According to r2SCAN + T-matrix and Boltzmann transport, Be on Ga's site in β-Ga2O3 (C2/m) (tetrahedral Ga site, charge +1, no free-carrier scattering, 1e20 defects/cm³) (remark: this method missed its lab check on dopants that give free carriers; the defect's scattering is probably a little low) has an average rate of phonon scattering by defects at 1.5 THz from bond-stiffness changes alone of 8.9 ns⁻¹, an average rate of phonon scattering by defects at 2 THz from bond-stiffness changes alone of 51 ns⁻¹, an average rate of phonon scattering by defects at 3 THz from bond-stiffness changes alone of 77 ns⁻¹, an average rate of phonon scattering by defects at 4 THz from bond-stiffness changes alone of 87 ns⁻¹ and an average rate of phonon scattering by defects at 6 THz from bond-stiffness changes alone of 100 ns⁻¹.